Q: What does DFT-r2SCAN give for an O atom (bonded to 2 In and 1 Ga; 3.87 Å from the defect) at interstitial H (charge +1; as a hydroxyl; nearest metals Zn at 2.3 Å, Zn at 2.3 Å, Zn at 2.7 Å, Zn at 2.7 Å and Ga at 2.8 Å) in amorphous multicomponent oxide with In, Ga and Zn cations in a mole ratio of 2:1:3 (remark: such values missed their lab check; a learned potential made the glass)?
A: The C_Q(¹⁷O) is 5.49 MHz and the asymmetry parameter η of the electric field gradient tensor is 0.17.

Q: What does DFT-r2SCAN give for an O atom (bonded to 2 Ga and 1 Zn; 3.16 Å from the defect) at an O vacancy (charge 0; the missing O was bonded to 2 In and 1 Ga; nearest metals In at 1.6 Å, Ga at 1.9 Å, In at 2.0 Å, Ga at 3.2 Å and Ga at 3.2 Å) in amorphous In-Ga-Zn oxide (In:Ga:Zn = 1:3:2) (remark: such values missed their lab check; a learned potential made the glass)?
A: The C_Q(¹⁷O) is 5.76 MHz and the asymmetry parameter η of the electric field gradient tensor is 0.70.

Q: What does HSE06 on r2SCAN geometries give for an O atom (bonded to 2 In and 2 Zn; 3.73 Å from the defect) at interstitial H (charge -1; as H on metal; nearest metals In at 1.7 Å, Ga at 1.9 Å, Zn at 2.9 Å, Ga at 3.0 Å and Ga at 3.2 Å) in amorphous multicomponent oxide with In, Ga and Zn cations in a mole ratio of 3:1:2 (remark: such values missed their lab check; a learned potential made the glass; usually not the lowest form at this charge; the sign means little, as η is near 1)?
A: The C_Q(¹⁷O) is -1.98 MHz.

Q: What does LAK on r2SCAN geometries give for an O atom (bonded to 2 In and 1 Ga; to 3 In and 1 Ga without the defect; 2.97 Å from the defect) at interstitial H (charge -1; as a hydroxyl; nearest metals Ga at 2.4 Å, Zn at 2.5 Å, In at 2.5 Å, Zn at 3.0 Å and In at 3.0 Å) in low-density amorphous structure of InGaZnO₄ at 4.75 grams per cubic centimetre (remark: such values missed their lab check; a learned potential made the glass; it may ionize in a larger cell; metals trap two of the electrons, and in HSE06 such forms are almost never as stable as charge +1; the sign means little, as η is near 1)?
A: The C_Q(¹⁷O) is -4.72 MHz.